Calculated properties

| compound | symmetry | case | functional | remark | result |
|---|---|---|---|---|---|
| germanium tetrafluoride (GeF₄) | I4̄3m, no. 217 | pressure: 1 GPa | r2SCAN+D3(BJ) | without LO-TO splitting | top optical phonon 755 cm-1 |
| NbAu₂ | P6/mmm, no. 191 | - | r²SCAN | - | lowest optical phonon at the zone centre (negative if imaginary) 57.96 cm⁻¹ |